First-principles data

DD-PBE0 on HSE06 geometries predicts that an In_Ga-Fe_Ga pair in alpha-gallium mononitride (charge q = +1, electron spin 2, symmetry ≈ Cs) has a net spin on all the Fe atoms of 3.65 electrons, a net spin on all the Ga atoms of 0.13 electrons, a net spin on all the In atoms of 0.00 electrons and a net spin on all the N atoms of 0.21 electrons.